Computed values

1T-LiVS2 by DFT-PBE → energy of formation -1.12 eV/atom